{"formula": "B8 magnesium telluride", "case": "at 3 GPa", "xc": "r2SCAN+SOC", "H − HWZ [meV atom⁻¹]": -72.80}